When the reaction O-H* + Si(nPr)(OMe)3 → O-Si(nPr)(OMe)2* + MeOH (Si(nPr)(OMe)3 = trimethoxy(propyl)silane) on amorphous SiO2 with 4.1 OH per nm² (1.45 nm² cell, gas at 10 Pa) is calculated with transition-state theory on optB88-vdW//r2SCAN+rVV10 (remark: r2SCAN+rVV10 missed its lab check on sticking probabilities; one patch of a glass that a learned potential made; the slab has a lower form), the Arrhenius activation energy of the reaction from the adsorbed state (250 °C) is 1.38 eV, the log10 of the rate constant of the reaction from the adsorbed state in s⁻¹ (250 °C) is -1.3, the log10 of the reverse rate constant in s⁻¹ (250 °C) is 0.9 and the log10 of the reaction probability per collision (250 °C) is -6.5. We ran transition-state theory on optB88-vdW//r2SCAN+rVV10 on the reaction Ru(EtCp)2 → C14H17Ru* + H* (by C-H scission; Ru(EtCp)2 = bis(ethylcyclopentadienyl)ruthenium) at a full inhibitor layer of 1,2,4-triazole (bound by triazole → C2H3N3*; 3.8 per nm²) on bare Ru(0001) (1.57 nm² cell, gas at 10 Pa) (remark: not checked against measurements; an unconfirmed saddle; the inhibitors move aside, over an unknown barrier; with estimated vibrations) and found that its Arrhenius activation energy of the reaction from the adsorbed state (250 °C) is 0.84 eV, its log10 of the rate constant of the reaction from the adsorbed state in s⁻¹ (250 °C) is 4.7, its log10 of the reverse rate constant in s⁻¹ (250 °C) is 9.9 and its log10 of the reaction probability per collision (250 °C) is -5.4. We ran transition-state theory on optB88-vdW//r2SCAN+rVV10 on the reaction O-H* + SiMe2(NMe2)2 → O-SiMe2(NMe2)* + HNMe2 (SiMe2(NMe2)2 = bis(dimethylamino)dimethylsilane) on TiN(111) terminated by a full O overlayer where the next N plane would sit, with one H per three O (lateral cell area 0.93 nm², under 10 Pa of gas) (remark: r2SCAN+rVV10 missed its lab check on sticking probabilities; from a constrained structure, not a true saddle; with estimated vibrations) and found that its Arrhenius activation energy of the reaction from the adsorbed state (250 °C) is 1.57 eV, its log10 of the rate constant of the reaction from the adsorbed state in s⁻¹ (250 °C) is -2.0 and its log10 of the reaction probability per collision (250 °C) is -8.7. When the reaction C3H9Si* + H2O → C3H10OSi + H* at a full inhibitor layer of (dimethylamino)trimethylsilane (bound by SiMe3(NMe2) + H* → SiC3H9* + C2H7N; 2.0 per nm²) on β-Si3N4(0001) with 6.0 × 10¹⁴ cm⁻² OH and 6.0 × 10¹⁴ cm⁻² NH (lateral cell area 1.50 nm², under 10 Pa of gas) is calculated with transition-state theory on HSE06-D3(BJ)//r2SCAN+rVV10 (remark: r2SCAN+rVV10 missed its lab check on layers' densities and losses; the slab has a lower form), the Arrhenius activation energy of the reaction from the adsorbed state (250 °C) is 1.50 eV, the log10 of the rate constant of the reaction from the adsorbed state in s⁻¹ (250 °C) is -2.7, the log10 of the reverse rate constant in s⁻¹ (250 °C) is -1.8, the Arrhenius activation energy of desorption of the gaseous product (250 °C) is 0.80 eV, the log10 of the rate constant of desorption of the gaseous product in s⁻¹ (250 °C) is 9.6 and the log10 of the reaction probability per collision (250 °C) is -16.5. When the reaction O-H* + HfCl4 → O-HfCl3* + HCl at a full inhibitor layer of iodoethane (bound by EtI → C2H5* + I*; 1.7 per nm²), less one molecule per cell, on amorphous HfO2 with 6.7 OH per nm² (1.19 nm² cell, gas at 10 Pa) is calculated with transition-state theory on ωB97M-V//r2SCAN+rVV10 (remark: not checked against measurements; one patch of a glass that a learned potential made; with estimated vibrations), the Arrhenius activation energy of the reaction from the adsorbed state (250 °C) is 1.66 eV, the log10 of the rate constant of the reaction from the adsorbed state in s⁻¹ (250 °C) is -2.9, the log10 of the reverse rate constant in s⁻¹ (250 °C) is 4.5, the Arrhenius activation energy of desorption of the gaseous product (250 °C) is 0.45 eV, the log10 of the rate constant of desorption of the gaseous product in s⁻¹ (250 °C) is 9.9 and the log10 of the reaction probability per collision (250 °C) is 0.0. We ran transition-state theory on optB88-vdW//r2SCAN+rVV10 on the reaction O-H* + MoO2Cl2 → O-MoO2Cl* + HCl at a full inhibitor layer of pyrrole (bound by pyrrole + OH* → C4H4N* + H2O; 2.7 per nm²) on amorphous Al2O3 with 7.2 OH per nm² (1.11 nm² cell, gas at 10 Pa) (remark: not checked against measurements; one patch of a glass that a learned potential made; the slab has a lower form; with estimated vibrations) and found that its Arrhenius activation energy of the reaction from the adsorbed state (400 °C) is 1.20 eV, its log10 of the rate constant of the reaction from the adsorbed state in s⁻¹ (400 °C) is 4.3, its log10 of the reverse rate constant in s⁻¹ (400 °C) is 9.9, its log10 of the rate constant of desorption of the gaseous product in s⁻¹ (400 °C) is 13.1 and its log10 of the reaction probability per collision (400 °C) is -4.7. When the reaction [C4H7O]* + HfCl4 → Cl* + [C4H7O]HfCl3* at a full inhibitor layer of butanal (bound by butanal → C4H7O* + ½ H2; 5.9 per nm²), less one molecule per cell, on clean Mo(110) (lateral cell area 1.54 nm², under 10 Pa of gas) is calculated with transition-state theory on optB88-vdW//r2SCAN+rVV10 (remark: not checked against measurements; an inhibitor lifts off the surface, over an unknown barrier; an unconfirmed saddle; includes a rearrangement of the surface; the top may be a constrained point on the way into the layer; with estimated vibrations), the Arrhenius activation energy of the reaction from the adsorbed state (250 °C) is 0.65 eV, the log10 of the rate constant of the reaction from the adsorbed state in s⁻¹ (250 °C) is 6.2, the log10 of the reverse rate constant in s⁻¹ (250 °C) is 7.4 and the log10 of the forward rate per site in s⁻¹, ignoring the reverse reaction (250 °C) is -1.9. When the reaction Ru(tmm)(CO)3 → C7H5O3Ru* + H* (by C-H scission; Ru(tmm)(CO)3 = tricarbonyl(trimethylenemethane)ruthenium) at a full inhibitor layer of acetylacetone (enol) (bound by Hacac → C5H7O2* + ½ H2; 2.7 per nm²), less one molecule per cell, on clean W(110) (lateral cell area 1.48 nm², under 10 Pa of gas) is calculated with transition-state theory on r2SCAN+rVV10 (remark: not checked against measurements; with estimated vibrations), the Arrhenius activation energy of the reaction from the adsorbed state (250 °C) is 0.33 eV, the log10 of the prefactor of the reaction from the adsorbed state in s⁻¹ (250 °C) is 13.1, the log10 of the rate constant of the reaction from the adsorbed state in s⁻¹ (250 °C) is 9.9, the log10 of the reverse rate constant in s⁻¹ (250 °C) is 7.4 and the log10 of the reaction probability per collision (250 °C) is 0.0. We ran transition-state theory on optB88-vdW//r2SCAN+rVV10 on the reaction iPrOH → OiPr* + H* (by O-H scission; iPrOH = isopropanol) on clean Cu(111) (lateral cell area 0.88 nm², under 10 Pa of gas) (remark: r2SCAN+rVV10 missed its lab check on sticking probabilities) and found that its Arrhenius activation energy of the reaction from the adsorbed state (250 °C) is 0.97 eV, its log10 of the rate constant of the reaction from the adsorbed state in s⁻¹ (250 °C) is 3.5, its log10 of the reverse rate constant in s⁻¹ (250 °C) is 3.6 and its log10 of the reaction probability per collision (250 °C) is -7.8.